First-principles data

Task: estimate the rev-vdW-DF2 result for the surface reaction SiBr2N(CH3)2* → N(CH3)2* + SiBr2* on the Si termination of HfSi(210) indexed with b < c < a (remark: this method missed its lab check; a bond is so stretched that an adsorbate may be little more than its pieces; the barrier may be far too high, as the path may not begin at the reactant's lowest pose).
Answer: energy barrier for the surface reaction from the adsorbed initial state 1.16 eV

Q: What does RPBE ΔSCF on r²SCAN+rVV10 geometries give for a C atom (in C13H17HfO; bonded to H, 2 C and Hf; one of 6 alike) of reacted Hf(MeCp)2Me(OMe) (split into C13H17HfO (on Ru) and CH3 (on Ru)) on clean Ru(0001) (θ = 0.63 nm⁻²) (remark: not checked against measurements; other products may be lower; a charge-transfer final state, so the main line may lie higher)?
A: The core-level C 1s binding-energy shift (relative to C bonded to H, 2 C and Hf in gaseous Hf(MeCp)2Me(OMe), a weighted mean over 8 such atoms, after adding the adsorbate-free surface's work function) is -0.24 eV.

Q: What does r²SCAN give for substitutional Al adjacent to substitutional C in Ge (experimental lattice constants, q = -1, C_3v point group)?
A: The Al–C bond length at the defect (64-site supercell, single k-point) is 2.064 Å and the total spin moment m_spin is 0 Bohr magnetons.

Q: What does HSE06-D3//r²SCAN+rVV10 give for CoCp(CO)2 adsorbed on hydroxylated wurtzite ZnO(0001), with 5.6 bridging OH per nm² (molecularly adsorbed at 0.92 per nm²) (remark: not checked against measurements; the slab has an unscreened polarization field; a bond of the surface opens)?
A: The adsorption energy, defined as E(adsorbate/surface) − E(surface) − E(free adsorbate) is -1.92 eV.

Q: What does PBEsol give for As migration by the interstitial mechanism in α-quartz GeO2 (P3121) (path: the lowest for long-range travel, charge -1) (remark: a rival form or path lies close; not checked against measurements)?
A: The migration volume ΔV_m = ∂E_m/∂P is 7.0 Å³, the strain derivative of the migration barrier for biaxial strain in the (001) plane (tensile positive) is -39 meV/%, the smallest signed change in migration barrier per unit tensile strain over all orientations, uniaxial stress along [100] is -62 meV/% and the upper limit over orientations of the slope of hopping barrier versus tensile strain, uniaxial loading along [100] is 14 meV/%.

Task: estimate the LAK on r²SCAN geometries result for an O atom (bonded to 2 In and 2 Ga; 3.66 Å from the defect) at an O vacancy (charge +2; the missing O was bonded to 1 In, 1 Ga and 1 Zn; nearest metals In at 2.1 Å, Ga at 2.4 Å, Zn at 2.7 Å, Ga at 3.6 Å and Ga at 3.7 Å) in amorphous InGaZnO4 quenched at 3 K/ps (remark: such values missed their lab check; a learned potential made the glass; includes a lasting rearrangement of the glass).
Answer: C_Q(¹⁷O) 3.84 MHz

Q: What does r²SCAN on r²SCAN+rVV10 geometries give for one N2 molecule in amorphous MgAl2O4 (at one cell's bottleneck, in a ring of 3 Al, 2 Mg and 5 O atoms, centred 1.63 Å from the nearest atom of the undisturbed glass, closest contact N to O 2.28 Å) (remark: not checked against measurements; a learned potential made the glass; bonds of the glass change; a lower path may be missing)?
A: The permeation activation energy E_P (maximum along the most favorable pathway through the glass, measured from the free gas) is 5.09 eV.

Q: What does r²SCAN give for Ru-site W at the commensurate RuAl(110)/TiN(111) heterointerface, Ti-terminated on the TiN side (one solute atom per 1.64 nm², with TiN strained 1.7% and -1.2% to fit a 13:21 surface-cell match at 11.3° rotation) (remark: this method missed its lab check; an idealized interface, with no sites tried inside the TiN; the conductor would break within itself first)?
A: The Δ(2γ_int) per solute atom in the Rice-Wang model, solute on the RuAl fracture surface (negative = embrittling) is -1.06 eV and the ΔW_sep (solute on the RuAl fracture surface) is -0.10 J/m^2.

Task: estimate the LAK on r²SCAN geometries result for a Ga atom (neighbours O at 1.79, 1.83 and 1.88 Å; H at 1.65 Å; nearest metal Ga at 2.96 Å; 1.65 Å from the defect) at an O vacancy holding two H (charge +2; as one H on metal and a hydroxyl; the missing O was bonded to 2 Ga; nearest metals Ga at 1.8 Å, Ga at 2.0 Å, Ga at 2.7 Å, In at 3.3 Å and In at 3.5 Å) in amorphous oxide of In and Ga in the atomic ratio 1:2 (remark: such values missed their lab check; a learned potential made the glass; the sign means little, as η is near 1).
Answer: nuclear quadrupole coupling constant C_Q of ⁷¹Ga 23.4 MHz and asymmetry parameter of the nuclear quadrupole interaction 0.97

Q: What does rev-vdW-DF2 give for an ordered monolayer of the phosphonic acid C4H11O3P (R-PO(OH)2 → RPO3H* + ½ H2, R = butyl) on clean Ti(0001) (remark: this kind of calculation missed its lab check; r2SCAN+rVV10's magnetism here may be an artefact; at one density or more, without spin, though the layer may be magnetic; at one density or more, a packing that reacted further is lower, so the layer may not last)?
A: The surface coverage that minimizes the energy per molecule (out of 3.37, 3.85 and 4.49) is 3.37 molecules/nm².

Task: estimate the RPBE on r²SCAN geometries result for an extra Zn atom in amorphous W50Si20N30 (relaxed from the largest voids, mean over sites) (remark: not checked against measurements; a learned potential made the glass; the glass settled further at some sites).
Answer: insertion energy relative to bulk Zn 0.82 eV

Q: What does r²SCAN give for a Ga atom (bonded to 4 O at 1.81 to 1.94 Å) in amorphous In-Ga-Zn oxide (In:Ga:Zn = 1:3:6) (defect-free, quenched sample 6) (remark: such values missed their lab check; a learned potential made the glass)?
A: The nuclear quadrupole coupling constant C_Q of ⁷¹Ga is 18.6 MHz and the asymmetry parameter of the nuclear quadrupole interaction is 0.50.